DFT results

With HSE06-D3(BJ)//r2SCAN+rVV10, we obtain for the etch step (*Si)(*SiH)2Si(OH) + H2O(g) → (*SiH)2Si(OH)2 + *SiH (H2O breaking the Si-Si back bond) on H-Si(110) surface with each top Si atom singly terminated (periodic slab with a lateral area of 1.25 nm²) (remark: not checked against measurements) a pre-reaction adsorption energy (negative = favorable) of -0.37 eV and a product energy relative to the separated reactants of -0.33 eV.

With ωB97M-V//r2SCAN+rVV10, we obtain for the etch step F2(g) → 2 F (near the surface, with no covalent bond to it), with none of the surface's bonds parted, where F isn't free, but shares its unpaired electron with O, 2.0 Å away (the first reaction of F2 near the Si-O back bond of (*O)SiF3; once the site has reacted with 2 HF) on α-cristobalite SiO₂(101), θ(F) = 4.9 nm⁻² (lateral cell area of 1.63 nm²) (remark: not checked against measurements) a pre-reaction adsorption energy, negative for a bound state of -0.10 eV and a reaction energy relative to the separated reactants of 1.27 eV.